Calculated properties

PW91 predicts that TiVO4 [Cmmm] has a net spin moment of 0.17 Bohr magnetons per atom.
DFT (PBEsol) predicts that CuAu-I-type GaAs0.5Sb0.5 has an a of 4.178 angstrom and a unit cell dimension c of 5.902 angstrom.
PET-OMAD-S (machine-learned potential) predicts that AuTlGa [Imma] has a Debye temperature derived from elastic moduli of 120.7 K.
revTPSS gives a (010)-oriented surface of In2GaPAs2 [Cm] (4.2 Å film) an EA of 3.54 eV.
rigid-ion Morse (force field) predicts that ordered Mg0.5Zn0.5O [Pmmn] has an average volume per atom of 9.3 A^3/atom.
DFT (PBE) gives neutral interstitial O in rutile-type ZrO2 [P4_2/mnm] (24-atom cell) a largest displacement magnitude among host-lattice atoms of 0.586 angstrom.
PBE+D3(BJ) gives a two-dimensional crystal of BiSb3Te6 [Cm] (1 layer) a directionally averaged hole effective mass (harmonic mean) of 0.256 m_e.
WC gives a two-dimensional crystal of MoS2 a calculated energy gap of 1.67 eV.
r2SCAN meta-GGA gives ZrMoIr2Si2 [Pmn2_1] a ΔE_f of -0.89 eV atom⁻¹.
DFT (PBE) gives MnFeB8 [P2/m] an a of 4.559 angstrom, a b of 2.983 angstrom, a unit cell dimension c of 5.307 angstrom, a density ρ of 4.539 g/cm³, a mean distance to the closest neighbouring atom of 1.768 angstrom and a β (conventional cell) of 90.07 degrees.
rev-vdW-DF2 gives a sheet of WMoO6 [Pm] (1 layer) (remark: doubtful) an EA of 7.84 eV.
DFT (PBE) predicts that a neutral Sn vacancy in Li4Cd2PbSn [R-3m] (32-atom cell) has an average nearest-neighbor outward relaxation at the defect site of -0.057 angstrom and a largest displacement magnitude among host-lattice atoms of 0.090 angstrom.
PBE+D3 gives a two-dimensional crystal of Pb6SnGeI16 an IP of 5.88 eV.
DFT (PBEsol) predicts that a two-dimensional crystal of ordered Mo0.5W0.5Te2 (remark: doubtful: the cell and its end members may not have kept one structure) has a mixing enthalpy ΔH_mix with respect to MoTe2 and WTe2 in the same 2D structure of -1.124 meV per atom.
DFT (PBEsol) predicts that a substitutional Fe impurity at the Mo site (next to 3 S, 2 Se and 1 Te) in a sheet of Mo2S2SeTe (8.33% Fe) (remark: doubtful) has an EA of 4.02 eV.
DFT (PBE) predicts that LiLaVO4 [P4/nmm] has a max. atomic spin moment m_s of 0.548 Bohr magnetons.
DFT (PBEsol) predicts that a (11-20)-oriented surface of ordered CdS0.5Se0.5 [R3m] (8.4 Å film) has a surface energy of 0.36 J/m^2.
rev-vdW-DF2 gives a neutral S-on-Ga antisite (next to 1 Ga and 3 Se) in Ga2SeS [P-6m2] (32-atom cell) a total magnetic moment per cell of 1 Bohr magnetons and a max. atomic spin moment m_s of 0.322 Bohr magnetons.
DFT-LDA gives a (010)-oriented surface of Si2CGe [Cm] (3.4 Å film) (remark: doubtful: it includes the strain energy of another functional's geometry) a surface energy of 1.00 J/m^2.
PBE+D3(BJ) gives a (111) surface slab of Na2S (about 11 Å thick, with K for the outermost Na) an IP of 2.33 eV.
DFT-LDA predicts that a (001)-oriented surface of Ni3Sn2Sb2 [C2/m] (10.2 Å film) has a calculated energy gap of 0.00 eV.
DFT-LDA gives Ge3As4 [P-43m] (remark: doubtful: the gap is so narrow that the bands may be crossed or inverted) a calculated energy gap of 0.10 eV.
DFT (PBEsol) predicts that Si substituting for Sb (next to 3 Ge and 1 Hg) in HgGeSb2 [R3m] (12.5% Si) (remark: doubtful: the k-mesh, or the interpolation on it, may be too coarse) has a density of states N(E) averaged over approximately E_F ± 0.4 eV of 0.317 states/eV per atom.
DFT (PBE) predicts that a substitutional O impurity at the N site in Li5NCl2 [R-3m] (1 in 4) (remark: doubtful) has a total magnetic moment per cell of 0.400 Bohr magnetons and a max. atomic spin moment m_s of 0.005 Bohr magnetons.
DFT (PBE) gives a (11-20)-oriented surface of ZnAl [R-3m] (7.2 Å film) a vacuum work function of 3.91 eV.
DFT (PBEsol) predicts that a (100)-oriented surface of ordered Ge0.5Si0.5O2 [Cmmm] (15.2 Å film) has an IP of 7.96 eV.
DFT-LDA predicts that a neutral vacancy on the N sublattice in B2NP [P3m1] (36-atom cell, from the pure elements) (remark: doubtful: it includes the strain energy of another functional's geometry) has an E_form of 3.17 eV.
DFT (PBE) predicts that CdHg3STe3 [Pmm2] has an a of 4.591 angstrom, a b of 9.202 angstrom, a unit cell dimension c of 6.454 angstrom, a density ρ of 6.877 g/cm³, a mean distance to the closest neighbouring atom of 2.741 angstrom and a mean interatomic distance between mercury and its 4 nearest neighbouring atoms of 2.800 angstrom.
DFT (PBEsol) predicts that a (110) film of GaSb (about 11 Å thick, with Bi for the outermost Sb) has an EA of 3.89 eV.
DFT (PBE) predicts that the (100) surface of Cu2CoO3 [Pmmn] (3.8 Å film) (remark: not the ground state) has a surface energy of 0.42 J/m^2.
SevenNet-0 (machine-learned potential) predicts that a (111)-oriented surface of Cu3Au-type La3In (11.7 Å film) has a surface energy of 0.49 J/m^2.
DFT (PBE) predicts that a substitutional La impurity at the Ba site in Ba2NbRuO6 [Fm-3m] (1 in 8) has a total magnetic moment per cell of 2.994 Bohr magnetons and a max. atomic spin moment m_s of 0.463 Bohr magnetons.